DFT-r2SCAN run on amorphous InGaZnO4 (cooled at 270 K/ps), O atom (bonded to 1 In and 2 Zn; 2.75 Å from the defect) at interstitial H (charge -1; as H on metal; nearest metals Zn at 1.6 Å, Zn at 2.0 Å, In at 2.7 Å, Ga at 2.8 Å and Zn at 3.1 Å) (remark: not checked against measurements; a learned potential made the glass; usually not the lowest form at this charge; includes a lasting rearrangement of the glass; without the cell's charged background, about 0.2 eV higher per unit of positive charge; with the core hole its sign may differ) finished: initial-state chemical shift of the O 1s binding energy from its mean in the defect-free film = -0.65 eV, ΔEB(O 1s, initial state) with respect to the same site in the defect-free cell = -0.12 eV